At the SG4 level, Li2ZnCl4 (P-42m) shows an average electronic part of the relative permittivity of 2.661, a direction-averaged n(0) of 1.631 and an extraordinary minus ordinary refractive index of 0.015.
According to HISS+SOC, Mg2Sn2S3Se (Pmm2) has a volume per atom of 28.7 Å^3/atom.